Calculated properties

Ga$_2$GeS (I$\bar{4}$2d) by DFT-PBEsol -> elastic stiffness c33 95.79 GPa, elastic stiffness c44 44.45 GPa, Poisson's ratio (Voigt–Reuss–Hill average) 0.265, longitudinal acoustic velocity (polycrystalline average) 4.837 km/s, isotropic aggregate V$_S$ 2.736 km/s, θ$_D$ from the mean sound velocity 323.8 K
Rb$_3$As (rubidium arsenide) (Fm$\bar{3}$m) by PBEsol0 -> computed band-gap energy 1.64 eV
Y$_2$Sc$_3$AgSe$_8$ (yttrium scandium silver selenide) (R3m) by DFT-PBEsol -> elastic stiffness c13 49.76 GPa, elastic stiffness c33 99.05 GPa, elastic stiffness c44 10.04 GPa, Poisson's ratio (Voigt–Reuss–Hill average) 0.401, longitudinal acoustic velocity (polycrystalline average) 4.035 km/s, isotropic aggregate V$_S$ 1.642 km/s
Pt$_6$ZnSb (platinum zinc antimonide) (Fm$\bar{3}$m) by SG4 (remark: without LO-TO splitting) -> highest Γ-point phonon frequency 201 cm⁻¹